{"compound": "tetragonal sodium palladium thallium fluoride (NaPdTl2F6)", "space_group": "I4/mmm, tetragonal", "system": "Ge_Tl, 1 in every 6 substituted", "method": "PBEsol+DMFT", "maximum long-time d-shell magnetic moment in the paramagnetic phase [μB]": 1.815, "largest instantaneous d-shell magnetic moment [μB]": 1.862}
{"compound": "tetragonal intermetallic Ta4FeCu", "space_group": "P4/mcc, tetragonal", "system": "Cr_Fe, 1 in every 4 substituted", "method": "PBEsol+DMFT", "maximum long-time d-shell magnetic moment in the paramagnetic phase [μB]": 0.518, "largest instantaneous d-shell magnetic moment [μB]": 1.989}
{"compound": "tetragonal intermetallic Rh2AgGa2", "space_group": "P4/mbm, tetragonal", "system": "(100) slab, film thickness 3.5 Å", "method": "PBEsol+DMFT", "maximum long-time d-shell magnetic moment in the paramagnetic phase [μB]": 0.064, "largest instantaneous d-shell magnetic moment [μB]": 1.148, "QP mass enhancement": 1.095}
{"compound": "gersdorffite (NiAsS)", "space_group": "P2_13, cubic", "system": "neutral Ni_As, 24-atom supercell", "method": "PBEsol+DMFT", "maximum long-time d-shell magnetic moment in the paramagnetic phase [μB]": 0.553, "largest instantaneous d-shell magnetic moment [μB]": 1.063}